Calculated properties

When the band of the Al-O stretch of OH bonded to two Al and Hf (one mode per cell) at the reacting site before the step O-H* + O-Hf(OH)3* → (O)2Hf(OH)2* + H2O (earlier: HfCl4 binds at O-H and loses Cl as HCl, then H2O replaces the grafted group's Cl with OH, releasing HCl (three times)) on α-Al2O3(0001) (hydroxylated, bridging OH: 15.3 nm⁻²) (1.4 nm² cell) is calculated with r2SCAN+rVV10, the mean length of the stretching bonds is 1.847 Å and the Cartesian force constant between the bond's two atoms (along the bond) is 8.1 eV/Å².

We ran PBEsol + non-self-consistent spin-orbit coupling on rescaled r2SCAN geometries on a freestanding 0.48-nm-diameter nanowire oriented along the [100] direction of intermetallic OsAl (space group Pm-3m, No. 221) (4 atoms per repeat, as Al2Os2, 300 K, current along the wire) (remark: not checked against measurements) and found that its ballistic conductance (Fermi level shifted by -0.2 eV) is 3.62 G₀, its ballistic conductance (Fermi level shifted by -0.1 eV) is 4.84 G₀, its ballistic conductance (Fermi level shifted by +0.1 eV) is 3.40 G₀ and its ballistic conductance (Fermi level shifted by +0.2 eV) is 2.92 G₀.

We ran RPBE on r2SCAN geometries on amorphous TaN with one added La atom (relaxed from the largest voids, mean over sites) (remark: not checked against measurements; a learned potential made the glass; an estimate, as the glass settled further at some sites) and found that its solution energy (against bulk La) is -0.02 eV.

We ran HSE06 hybrid DFT on carbon interstitial close to the amorphous SiO2/amorphous InGaZnO4 interface (1.4 Å into the amorphous InGaZnO4 from interface 2, bonded to 1 Ga + 2 O at charge +2, bonded to 2 O + 1 Zn at charge 0) (remark: one site in one model; a metastable level; includes a wider rearrangement of the stack; the defect moves or rebonds away from this site; not converged with the cell's size; this method missed its lab check) and found that its transition level above valence band of amorphous InGaZnO4 (+1/0) is 1.44 eV, its transition level below conduction band of amorphous InGaZnO4 (+1/0) is 1.19 eV, its transition level above valence band of amorphous SiO2 (+1/0) is 2.60 eV and its transition level below conduction band of amorphous SiO2 (+1/0) is 4.87 eV.

When heavily doped InP (F-43m) with 3.12% substitution of In by Sc ([Sc] = 6.1×10²⁰ cm⁻³) (periodic array of neutral dopants, at the undoped r2SCAN+rVV10 lattice, no spin-orbit coupling) is calculated with LAK on r2SCAN geometries (remark: not checked against measurements), the number of free carriers per dopant in the host's bands is 0.00.

When Al vacancy hopping in intermetallic Ni2Al3 (space group P-3m1, No. 164) (self-diffusion, rich limits set by the pure elements or spontaneous vacancies, ignoring other compounds) is calculated with r2SCAN meta-GGA (remark: this method missed its lab check; diffusion in real samples may be far faster), the activation energy of diffusion with equilibrium vacancies (Ni-rich) is 2.88 eV and the activation energy of diffusion with equilibrium vacancies (Al-rich) is 3.94 eV.

We ran r2SCAN meta-GGA on O_i in a-In-Ga-Zn-O (In:Ga:Zn = 2:1:1) (at a site where it rests at charge 0 as a peroxide ion, with O bonded to In at 2.18 Å, Ga at 2.19 Å, In at 2.24 Å, and O bonded to In at 2.11 Å, Fermi level at the conduction band minimum, against ½O2) (remark: a learned potential made the glass; not checked against measurements, and a related check on crystals missed; a single hole may be bound too weakly; one site in one model; a lower form of another sort isn't counted) and found that its formation energy (charge -1) is 0.46 eV.

We ran PBEsol at r2SCAN's lattice on the (H_i + Vac_O) complex in tetragonal O3SrTi (space group I4/mcm, No. 140) (charge +1, Cs but nearly C2v symmetry, local vibrational mode: the 2nd highest of 3, a bend or wag of H across its bonds to Ti and Ti) (remark: the perfect host has unstable modes in r2SCAN; the H fills the vacancy; may lie within the host's longitudinal optical band) and found that its harmonic wavenumber (70-site cell, one k-point) is 810 cm-1.

When a surface O atom (bonded to H and 2 La, and to Ti of the adsorbate; 0.1 Å above the adsorbate-free surface's top heavy atom) beside the adsorbed product of the step O-H* + Ti(NMe2)4 → O-Ti(NMe2)3* + HNMe2 on hydroxylated hexagonal La2O3(0001) (10.0 OH/nm²) (coverage 0.83 per nm²) is calculated with r2SCAN ΔSCF on r2SCAN+rVV10 geometries (remark: its lab check passed, but had no case like this; one of several forms of this termination; the surface is metastable, as it has a lower form; the product may have lower forms; a little less sure, as it converged slowly), the core-level O 1s binding energy (from the vacuum level of the adsorbate-free surface, calibrated to one measured line) is 534.56 eV.

We ran r2SCAN meta-GGA on intermetallic NbAl3 (space group I4/mmm, No. 139) (D022 structure, in tension along [001], other stresses relaxed) and found that its volume change (at 15% tensile strain) is 12.5 %.

When the (N_O + N_O) complex in cubic O3Y2 (charge +2, spin 1, about C2 symmetry, nucleus: Y with 4 O at 2.18 to 2.21 Å and 2 N at 2.36 Å, 2.36 Å from the atom with the most spin) is calculated with DD-PBE0 on HSE06 geometries, the net spin on the atom (in its Voronoi cell) is 0.066 electrons.

When substitutional Mo on the Nb site at the 1/2⟨111⟩ screw dislocation in Nb (space group Im-3m, No. 229) (Burgers vector 1/2⟨111⟩, line along ⟨111⟩, one defect per 8.5 Å of line) is calculated with DFT (PBEsol), the distance from Mo to its nearest atom (in the bulk) is 2.79 Å and the Löwdin charge of Mo (in the bulk) is 0.09 e.

When Sc on Hf's site next to Ta on Hf's site in HfO2 (space group Pca21) (charge -1, spin 1/2, about C1 symmetry, nucleus: Hf with 7 O at 2.03 to 2.26 Å, 3.41 Å from the atom with the most spin) is calculated with DD-PBE0 on HSE06 geometries (remark: hardly checked against measurements for such a metal; the electron may be partly the host's own; the isotropic part lacks core polarization), the isotropic ¹⁷⁷Hf hyperfine coupling a is 7.16 MHz and the axial ¹⁷⁷Hf hyperfine coupling b (A∥ = a + 2b) is -0.30 MHz.

We ran RPBE//r2SCAN+rVV10 on the reaction Ba* + 2 F* + pyridine(g) → Ba vacancy + BaF2(py)(g) (py = pyridine) at a top Ba atom (originally bonded to 7 F) on BaF2(111) (1.48 nm² cell) (remark: not checked against measurements) and found that its overall reaction energy per atom removed is 3.77 eV.

When N on Ge's site next to Sb on Ge's site in diamond-cubic Ge (space group Fd-3m) (in its lowest form at each charge) is calculated with HSE06 hybrid DFT, the relaxation volume (charge 0) is -11.8 Å³, the slope of the formation energy with tensile biaxial strain in the (001) plane (charge 0) is 69 meV/%, the slope of the formation energy with tensile strain under uniaxial stress along [110] (charge 0, minimum over orientations) is -32 meV/% and the slope of the formation energy with tensile strain under uniaxial stress along [110] (charge 0, maximum over orientations) is 100 meV/%.

We ran r2SCAN+rVV10 on a 6-atom Rh cluster on α-cristobalite SiO2(101) with 4.9 single silanols per nm² (lowest form found, unreacted with the surface) (remark: this method missed its lab check; may include a change of the surface itself; the intact adatom is only metastable) and found that its binding energy per atom against isolated adatoms (positive if bound) is 1.90 eV.

We ran binary-encounter-Bethe (BEB) theory on G0W0 levels//ωB97X-D3(BJ) on gaseous Ti(SiH3)Cl3 (name: trichloro(silyl)titanium) (remark: not checked against measurements) and found that its total electron-impact ionization cross section at 70 eV is 18.2 Å², its total electron-impact ionization cross section at 100 eV is 17.3 Å², its total electron-impact ionization cross section at 200 eV is 13.3 Å², its total electron-impact ionization cross section at 500 eV is 7.65 Å² and its total electron-impact ionization cross section at 1000 eV is 4.59 Å².

When a Ga atom (bonded to 3 N at 1.98 to 2.02 Å; 3.0 Å from the defect's centre; 0.6 Å into the GaN from the interface at the Ga face (0001) of GaN) at an O vacancy with added F (charge 0; spin moment 1 μB; 1.0 Å into the amorphous SiO2 from the interface at the Ga face (0001) of GaN) in a stack of SiO2 on the polar faces of GaN is calculated with PBEsol ΔSCF on HSE06 geometries (remark: atoms' shifts narrowly missed their lab check; one small model of the interface; the mean of any spin-split line), the core-level Ga 2p binding-energy shift (relative to the mean line inside the GaN without the defect) is -0.22 eV.

When an O atom (bonded to 1 In, 1 Ga and 2 Zn; to 1 In and 2 Zn without the defect; 3.51 Å from the defect) at an O vacancy holding two H (charge +2; as one H on metal and a hydroxyl; the missing O was bonded to 1 Ga and 3 Zn; nearest metals Zn at 1.9 Å, Zn at 2.0 Å, Zn at 2.3 Å, Ga at 3.1 Å and Zn at 3.4 Å) in amorphous In-Ga-Zn oxide (In:Ga:Zn = 2:1:3) is calculated with HSE06 on r2SCAN geometries (remark: such values missed their lab check; a learned potential made the glass), the quadrupole coupling C_Q of ¹⁷O is -2.18 MHz.

We ran r2SCAN meta-GGA on the 12 Zn atoms in amorphous Ga-Zn-O with Ga:Zn = 5:1 (defect-free, quenched sample 7) (remark: such values missed their lab check; a learned potential made the glass) and found that its mean size of the quadrupole coupling C_Q of ⁶⁷Zn (over all) is 22.9 MHz, its mean size of the quadrupole coupling C_Q of ⁶⁷Zn (over the 8 bonded to 4 O) is 21.5 MHz and its mean size of the quadrupole coupling C_Q of ⁶⁷Zn (over the 4 bonded to 5 O) is 25.7 MHz.

We ran HSE06 on r2SCAN geometries on an O atom (bonded to 3 In; 2.81 Å from the defect) at interstitial H (charge +1; as a hydroxyl; nearest metals Ga at 2.4 Å, In at 2.6 Å, In at 2.7 Å, In at 2.9 Å and In at 3.1 Å) in amorphous In-Ga-O with In:Ga = 3:1 (remark: such values missed their lab check; a learned potential made the glass) and found that its quadrupole coupling C_Q of ¹⁷O is 5.17 MHz.

We ran ωB97M-V//ωB97X-D3(BJ) on the reactant complex of the gas-phase abstraction Ir(EtCp)(CO)2 + O → Ir(cyclo[C(CHCH3)CHCHCHCH])(CO)2 + OH (triplet) (remark: not checked against measurements) and found that its enthalpy at 298 K relative to the separated reactants is -54.5 kJ/mol.

When an O atom (bonded to 1 H at 0.96 Å and 3 Hf at 2.21 to 2.62 Å; bonded to the added H; 1.7 Å into the amorphous HfO2 from the interface) at an O vacancy with added H (charge +3; 0.9 Å into the amorphous HfO2 from the interface) in a stack of all-amorphous HfO2-on-SiO2 stack is calculated with HSE06 ΔSCF (remark: atoms' shifts narrowly missed their lab check; one small model of the interface; includes a wider rearrangement of the stack; atoms move off their sites; the passivant doesn't stay bonded at the defect), the core-level O 1s binding-energy shift (relative to the same atom without the defect) is 1.88 eV.

When the Li_Ga defect in beta-Ga2O3 (charge -1, spin 1/2, on the Ga site with 4 O at a mean 1.84 Å, about Cs symmetry, nucleus: O with 2 Ga at 1.78 to 1.84 Å and 1 Li at 1.83 Å, 2.94 Å from the atom with the most spin, mean of 2 alike) is calculated with HSE06 hybrid DFT, the principal ¹⁷O hyperfine value (smallest in size) is 0.29 MHz, the principal ¹⁷O hyperfine value (middle in size) is 0.36 MHz, the principal ¹⁷O hyperfine value (largest in size) is -9.82 MHz and the core-polarization part of the isotropic ¹⁷O hyperfine coupling is 2.62 MHz.

We ran rev-vdW-DF2//r2SCAN+rVV10 on the reaction Si(SiH3)4(g) → Si(SiH3)3* + SiH3* (dissociative adsorption; the two halves go to facing atoms of two dimer rows) at whichever two nearby dimer atoms give the lowest path (bare Si and bare Si) on clean Si(001) 2×1 (2.36 nm² cell) (remark: not checked against measurements; other bonds change too) and found that its reaction energy (from the separated reactants to the product) is -3.82 eV.

We ran rev-vdW-DF2 on free-standing 2H-MoTe2 monolayer with Nb at the Te site (remark: such values missed their lab check) and found that its transition level above valence band (+1/0) is 0.60 eV, its transition level below conduction band (+1/0) is 0.51 eV, its transition level relative to the vacuum level (+1/0) is -4.48 eV, its transition level above valence band (0/-1) is 0.85 eV, its transition level below conduction band (0/-1) is 0.26 eV and its transition level relative to the vacuum level (0/-1) is -4.23 eV.

We ran rev-vdW-DF2 on CH3 adsorbed on Al/Ir-terminated IrAl(110) precovered with 9.8 F per nm² (1.02 nm² cell) (remark: the surface itself rearranges; the layer rearranges into a higher form than its reference, and a lower one may exist; an adsorbed state may be short-lived; the layer has a lower arrangement that the search missed; the search may have missed a lower arrangement of the layer; may include a further rebuilding of the surface) and found that its net Bader charge on the adsorbate is -0.27 e, its work function change on adsorption is 0.01 eV and its highest harmonic wavenumber of the adsorbate is 3047 cm-1.

When In migration by the vacancy mechanism in TaSi2 (space group P6222) (on Si's site, paired with a vacancy of Si) is calculated with r2SCAN meta-GGA, the Bader charge of In (at the transition state) is -0.01 e, the magnetic moment of In (at the transition state) is 0 μB, the relaxation volume (at the transition state) is 9.3 Å³, the shortest In-Si distance (at the transition state) is 2.65 Å and the shortest In-Ta distance (at the transition state) is 2.71 Å.

We ran HSE06 on r2SCAN+rVV10 geometries on 2L WSSe (SWSe–SeWS, AbA BcB stacking) (under a vertical pressure of 8 GPa, sites lettered from the bottom, anions in capitals) (remark: not checked against measurements) and found that its valence band maximum relative to the vacuum above (at Γ) is -5.756 eV, its share of the valence band maximum on layer 1 from the bottom is 44 %, its share of the valence band maximum on layer 2 from the bottom is 56 %, its conduction band minimum relative to the vacuum above (at K) is -4.206 eV, its share of the conduction band minimum on layer 1 from the bottom is 100 % and its share of the conduction band minimum on layer 2 from the bottom is 0.00 %.

When the reaction O-H* + Sn(NMe2)4 → O-Sn(NMe2)3* + HNMe2 (first ligand exchange) on hydroxylated m-ZrO2(-111) (2.3 terminal OH, 2.3 bridging OH and 2.3 H2O per nm²) (1.33 nm² cell) is calculated with ωB97M-V//r2SCAN+rVV10 (remark: r2SCAN+rVV10 missed its lab check on barriers; a barrierless path may exist; a lower path may exist), the activation barrier (from the adsorbed state) is 0.15 eV, the transition-state energy (relative to the separated reactants) is -1.08 eV and the reverse barrier (from the adsorbed products) is 0.19 eV.

We ran ωB97X-D3(BJ) on the vapor-phase ligand metathesis of Sc(C2H5)2Cl with Zn(C2H5)2 giving Sc(C2H5)3 and Zn(C2H5)Cl and found that its reaction entropy at 298 K and 1 bar is -1.1 J/(mol K) and its zero-point contribution to the reaction enthalpy is -3.5 kJ/mol.

When amorphous Ru72B28 with one added Ge atom (relaxed from the largest voids, mean over sites) is calculated with PBEsol on r2SCAN geometries (remark: the same calculation in r2SCAN missed its lab check; a learned potential made the glass; some hops end in hardly any well; single hops understate the barrier to diffusion), the barrier of the easiest single hop is 1.91 eV.